AgCd2GaSe2S2 (space group Cm, monoclinic) by r²SCAN+rVV10 and r²SCAN → elastic constant (C11) 75.2 GPa, elastic constant (C12) 35.5 GPa, elastic constant (C13) 43.8 GPa, elastic constant (C22) 73.8 GPa, elastic constant (C23) 45.1 GPa, elastic constant (C33) 76.9 GPa